Computed values

Sn at the W(001)/TiN(001) coincidence interface (most stable site, one solute atom per 0.80 nm², matched at 8:9 surface cells, rotated by 45°, TiN strained by -0.2% and -0.2%) was studied in r²SCAN (remark: an idealized interface, with no sites tried inside the TiN), where its r_min(Sn–Ti) measured from the solute equals 2.70 Å, its r_min(Sn–W) measured from the solute equals 2.73 Å, its r_min(Sn–N) measured from the solute equals 2.85 Å, its Q_Bader(Sn solute) equals -0.26 e and its volume of the Voronoi polyhedron around the Sn solute equals 17.1 Å³.
thermal ALD of Ir on Ir(100) from Ir(cod)Cp, then O3 (doses: 10 Pa for 2 s then 100 Pa for 10 s, with 5 s purges, cod: 1,5-cyclooctadiene) was studied in a mean-field microkinetic model on optB88-vdW//rev-vdW-DF2 (worse than guessing on published processes) (remark: this model missed its lab check; the model has no sink for the precursor's carbon, so any that stays limits growth; self-limited growth), where its net GPC (Ir, 300 °C) equals 2.0 atoms/nm².
Within DD-PBE0 on HSE06 geometries, a complex of an interstitial Cu atom and substitutional Y on the Hf site in monoclinic HfO2 (charge -1, spin 1/2, about C1 symmetry, nucleus: O with 4 Hf at 2.10 to 2.32 Å, 2.88 Å from the atom with the most spin) (remark: this charge is never the stable one) is found to have a Fermi contact hyperfine coupling a_iso of ¹⁷O of -15.3 MHz, an anisotropic ¹⁷O hyperfine coupling constant b (A∥ = a + 2b) of -7.57 MHz, a ¹⁷O quadrupole coupling constant of -0.52 MHz and a spin-up minus spin-down electron count in the atom's Voronoi cell of 0.068 electrons.
A surface Zn atom (bonded to H and 3 O; 0.1 Å above the adsorbate-free surface's top heavy atom) beside reacted Si2H6 (split into H4Si2 (on O and Zn) and 2 × H (on Zn)) on bare wurtzite ZnO(10-10) (coverage 0.75 per nm²) was studied in HSE06 ΔSCF on r²SCAN+rVV10 geometries (remark: its lab check passed, but had no case like this; its calibration, in a metal, may not carry over; other products may be lower), where its Zn 2p3/2 core-level binding energy (CLBE, from the surface's pre-adsorption vacuum level, aligned to one measured peak) equals 1027.02 eV.
Within ωB97X-D3(BJ), the abstraction reaction VCl4 + CH3 → VCl3 + CH3Cl in the gas phase is found to have an activation entropy ΔS‡ at 298 K and 1 bar (triplet pathway, relative to isolated reactants) of -105.9 J/(mol K) and a ΔZPE‡ relative to separated reactants (triplet path) of 6.7 kJ/mol.
a RuAl(110)/Pca2_1-Hf0.5Zr0.5O2(001)/RuAl(110) heterostructure under short-circuit boundary conditions (8 cation planes thick, ordered alloy, CsCl-type RuAl strained to fit the film, abrupt single-domain model, polarization counted from cubic fluorite, with 1/2 N added for each outermost cation at its top interface, polarized away from the top interface) was studied in RPBE on r²SCAN+rVV10 geometries (remark: not checked against measurements), where its top-interface n-type SBH change from its stoichiometric value equals 0.11 eV.
One Ar atom in a-Ga2O3 was studied in transition-state theory on rev-vdW-DF2 on r²SCAN+rVV10 geometries (remark: not checked against measurements; a learned potential made the glass; uncertain by an order of magnitude or more; a real film may be far more permeable; in some cells a lower path may be missing, or the top is approximate, as no saddle converged, or one of the path's saddles is unconfirmed, so the barrier may be too low, or what the saddle joins is unconfirmed), where its log10 permeability in mol/(m s Pa) at 25 °C (dilute-gas limit, median of 5 cells) equals -85.1, its log10 permeability in mol/(m s Pa) at 200 °C (dilute-gas limit, median of 5 cells) equals -58.9 and its log10 permeability in mol/(m s Pa) at 400 °C (dilute-gas limit, median of 5 cells) equals -45.7.
A Ga atom (neighbours O at 1.80, 1.82 and 1.83 Å; nearest metal Ga at 2.59 Å; 1.74 Å from the defect) at an O vacancy holding one H (charge 0; as H on metal; the missing O was bonded to 3 Ga; nearest metals Ga at 1.7 Å, Ga at 1.9 Å, Ga at 2.2 Å, Ga at 3.0 Å and Zn at 3.4 Å) in amorphous InGaZnO4 (cooled at 3 K/ps) was studied in r²SCAN (remark: not checked against measurements; a learned potential made the glass; this method's Ga and In couplings were 30 to 70% too small in two measured radicals; the isotropic part lacks core polarization; this form is never the stable one in HSE06), where its ⁶⁹Ga isotropic hyperfine coupling constant equals 549 MHz, its ⁶⁹Ga principal hyperfine coupling (smallest in magnitude) equals 498 MHz, its intermediate-magnitude principal value of the ⁶⁹Ga hyperfine tensor equals 503 MHz and its largest-magnitude ⁶⁹Ga A-tensor principal component equals 646 MHz.
Within r²SCAN, a complex of the C self-interstitial and the C self-interstitial in 4H-SiC in No. 186 (4H polytype, charge +1, Cs symmetry) is found to have a shortest C–C bond length at the defect of 1.327 Å and a total spin moment m_spin of 1 μB.
Within r²SCAN, K diffusing by the vacancy mechanism in Al3Sc in No. 221 (on Al's site, paired with a vacancy of Al) (remark: not checked against measurements) is found to have a solute–vacancy binding energy (positive = attractive) of 1.01 eV.
Within r²SCAN, an In atom (bonded to 6 O; 3.71 Å from the defect) at interstitial H (charge -1; as a hydroxyl; nearest metals In at 2.6 Å, In at 2.7 Å, In at 2.7 Å, In at 2.9 Å and In at 2.9 Å) in amorphous In2O3 (remark: not checked against measurements; a learned potential made the glass; metals trap two of the electrons, and in HSE06 such forms are almost never as stable as charge +1; includes a lasting rearrangement of the glass; without the cell's charged background, about 0.2 eV higher per unit of positive charge; with the core hole its sign may differ) is found to have an In 1s binding energy shift without final-state effects, relative to the In average in the defect-free film of -0.41 eV and a ΔEB(In 1s, initial state) with respect to the same site in the defect-free cell of 0.15 eV.
An interstitial Cr atom in ZrN in No. 225 was studied in RPBE on r²SCAN geometries (remark: not checked against measurements), where its E_sol(Cr) vs. bulk Cr equals 7.24 eV.
Within r²SCAN, a Zn atom (bonded to 3 O; to 4 O without the defect; 2.40 Å from the defect) at an O vacancy with one H 2.8 Å away (charge -1; as H on metal; the missing O was bonded to 3 In; the metals nearest to the vacant site are In at 1.4 Å, Zn at 2.0 Å, Zn at 2.4 Å, In at 2.5 Å and Zn at 3.2 Å) in amorphous In-Zn oxide (In:Zn = 2:1) (remark: such values missed their lab check; a learned potential made the glass; the structure isn't a minimum in HSE06; it may ionize in a larger cell; metals trap two of the electrons, and in HSE06 such forms are almost never as stable as charge +1) is found to have a zinc-67 quadrupolar coupling C_Q of 40.4 MHz and a quadrupolar asymmetry parameter ηQ of 0.70.
Within HSE06, an interstitial Ni atom in cubic Dy2O3 is found to have a nearest-neighbor Ni-O distance (charge state +3) of 1.94 Å, a nearest-neighbor Ni-O distance (charge state +2) of 2.15 Å, a nearest-neighbor Ni-O distance (charge state +1) of 1.89 Å and a nearest-neighbor Ni-O distance (charge state 0) of 1.81 Å.
Be on In's site next to O on P's site in zinc-blende InP in F-43m (charge +2, Cs symmetry, local vibrational mode: the 4th highest of 8 found about its light atoms) was studied in r²SCAN, where its proportion of the vibrational mode's kinetic energy localised on the beryllium of the defect equals 0.57, its proportion of the vibrational mode's kinetic energy localised on the oxygen of the defect equals 0.11, its greater of the fractional contributions to the mode kinetic energy from the 2 P neighbours 2.16 Å away from the Be of the defect equals 0.10, its fraction of the mode's kinetic energy on a P atom 2.16 Å from the defect's Be atom (smaller fraction of 2 such atoms) equals 0.10, its squared amplitude of the normalized mass-weighted eigenvector on a P atom 1.60 Å from the defect O equals 0.08 and its angle between ⟨110⟩ and the displacement of the defect Be atom equals 12 degrees.
V interstitial at the 90° Shockley partial dislocation in Si in No. 227 (Burgers vector 1/6⟨112⟩, line along ⟨110⟩, glide plane (111), core structure: glide set, with the single-period reconstruction, one defect per 15.4 Å of line) was studied in dielectric-dependent r²SCAN hybrid on r²SCAN geometries (remark: the same calculation in r2SCAN missed its lab check; the clean core has a lower form, which was corrected for), where its Eb to the dislocation (q = +1, Eb > 0 attractive) equals 0.22 eV.
Within HSE06 (partly with r²SCAN force constants) + T-matrix, substitutional F on the As site in GaAs (neutral, F relaxed off the site, like an interstitial beside a vacancy) (remark: not checked against measurements) is found to have a lowest resonance frequency in phonon scattering from the phase shifts, including broad resonances of 1.8 THz.
Within HSE06, a regular Ge-Ge bond with added F near the interface of nitrided GeO2 on Ge(001) (1.1 Å into the Ge from interface 2) (remark: one site in one model) is found to have a total spin moment in charge state +1 of 0.00 μB, a closest-neighbor bond length of the F atom, to Ge, charge state +1 of 1.942 Å and a Q(F) from IAO analysis, charge state +1 of -0.53 e.
Tm-doped polar orthorhombic HfO2 (Pca2₁) with Tm on 12.5% of cation sites and charge-compensating vacancies on 3.12% of O sites (stress-free, one quasi-random Hf28Tm4O62 cell, uniform polarization reversal with oxygen crossing the cation planes, through Pbcm) was studied in HSE06 on r²SCAN+rVV10 geometries (remark: not checked against measurements), where its ferroelectric switching energy barrier equals 204.6 meV per formula unit.
Within r²SCAN on HSE06 geometries, a complex of substitutional Ga on the Mg site and substitutional Ga on the Mg site in MgO (charge +1, spin 1/2, about C2v symmetry, nucleus: O with 2 Ga at 2.03 to 2.27 Å and 4 Mg at 2.05 to 2.21 Å, 2.27 Å from the atom with the most spin, mean of 2 alike) (remark: this charge is never the stable one) is found to have a ¹⁷O quadrupole coupling constant of -2.29 MHz and a spin-up minus spin-down electron count in the atom's Voronoi cell of 0.078 electrons.
Within LAK on r²SCAN geometries, an O atom (bonded to 2 In and 2 Zn; 3.95 Å from the defect) at interstitial H (charge -1; as H on metal; nearest metals In at 1.8 Å, In at 1.9 Å, In at 2.8 Å, Ga at 3.1 Å and In at 3.5 Å) in non-crystalline In–Ga–Zn oxide with [In]:[Ga]:[Zn] = 5:1:6 (remark: such values missed their lab check; a learned potential made the glass; usually not the lowest form at this charge; includes a lasting rearrangement of the glass; the sign means little, as η is near 1) is found to have a ¹⁷O quadrupole coupling constant (C_Q) of 2.40 MHz.
Within HSE06, substitutional Sc on the Ge site in Ge4SeS3 in No. 2 (an ordered alloy, on the 2i site with 3 S neighbours at a mean 2.44 Å) is found to have a nearest-neighbor Sc-S distance (charge state +1) of 2.49 Å, a displacement of Sc from the lattice site in charge state +1 of 0.38 Å, a nearest-neighbor Sc-S distance (charge state 0) of 2.54 Å and a displacement of Sc from the lattice site in charge state 0 of 0.48 Å.
Within transition-state theory on r²SCAN+rVV10, the reaction O-AlEt2* + H2O2 → O-AlEt(OEt)* + H2O (oxidant's insertion; following O-H* + AlEt3 → O-AlEt2* + C2H6; the grafted Al is bonded to one O and one OH of the surface) on hydroxylated (0001) surface of α-Al2O3 with a bridging OH density of 15.3 nm⁻² (1.37 nm² cell) (remark: not checked against measurements) is found to have a log10 of the surface reaction rate constant in s⁻¹, starting from the adsorbed state, at 100 °C of 8.3, a log10 of the surface reaction rate constant in s⁻¹, starting from the adsorbed state, at 200 °C of 9.1, a log10 of the surface reaction rate constant in s⁻¹, starting from the adsorbed state, at 300 °C of 9.7 and a log10 of the surface reaction rate constant in s⁻¹, starting from the adsorbed state, at 400 °C of 10.1.
the sublimation 1/2 Hf2(C6H15NSi)2(NMe2)4(s) → HfC10H27N3Si(g) (C6H15NSi has SMILES CC[Si]([N-2])(CC)CC) (molecular crystal, space group P21/c, 2 formula units per primitive cell, hypothetical packing copied from the Ti analogue) was studied in PBE0-D4//rev-vdW-DF2 (remark: the same calculation in rev-vdW-DF2 missed its lab check on differences between like compounds), where its sublimation energy excluding zero-point and thermal contributions equals 338.5 kJ/mol and its molar sublimation enthalpy Δ_subH_m(298 K) equals 336.3 kJ/mol.